Al₃AsSe₃ (Cm) by r2SCAN and r2SCAN+rVV10 (remark: signs depend on the cell's orientation) → ions' part of the Pockels coefficient (r23) -0.19 pm/V